{"compound": "V2S5 (divanadium pentasulfide)", "space_group": "Cmmm, #65", "system": "at a pressure of 0.5 GPa", "method": "MACE-MPA-0 (machine-learned potential)", "atomic volume [Å³ per atom]": 21.3}
{"compound": "ordered Ge1.5Si1.5N4", "space_group": "Imm2, #44", "system": "(001) plane strained biaxially by +3%", "method": "PET-MAD-S 1.6 (machine-learned potential)", "total energy per atom referenced to zero strain [meV/atom]": 23.35, "⟨σ∥⟩ (tension positive) [GPa]": 13.19}
{"compound": "Al1 B2 Ga1 N4", "space_group": "P1, #1", "system": "P1 site ordering, fraction of unlike pairs = 58%", "method": "PET-MAD-S 1.6 (machine-learned potential)", "atomic volume [Å³ per atom]": 8.9}
{"compound": "cubic lanthanum aluminum oxide", "space_group": "Pm-3m, #221", "system": "-1% [110] uniaxial strain", "method": "PET-OMAD-S (machine-learned potential)", "remark": "without LO-TO splitting", "ω_max(Γ) [cm-1]": 667}